Simulation summary

[DFT (r2SCAN)] largely disordered Pb3Ti/a-Al2O3 stack, with 2 interfacial O atoms per nm² (remark: a learned potential made the glass): separated-electrode WF = 4.197 eV, work of adhesion W_ad for rigid separation = 1.226 J/m^2
[DFT (r2SCAN)] crystalline Nb3AlN4/a-HfO2 stack, with 2 interfacial O atoms per nm² (remark: a learned potential made the glass): separated-electrode WF = 4.526 eV, work of adhesion W_ad for rigid separation = 3.388 J/m^2
[DFT (r2SCAN)] largely disordered Tl3Zr/a-Al2O3 stack, with 7 interfacial O atoms per nm² (remark: a learned potential made the glass): separated-electrode WF = 4.023 eV
[DFT (r2SCAN)] crystalline YZrN2/a-Al2O3 stack, with 2 interfacial O atoms per nm² (remark: a learned potential made the glass): separated-electrode WF = 4.267 eV, work of adhesion W_ad for rigid separation = 3.619 J/m^2
[DFT (r2SCAN)] largely disordered Ba3Ru/a-Al2O3 stack, with 4.5 interfacial O atoms per nm² (remark: a learned potential made the glass): separated-electrode WF = 2.467 eV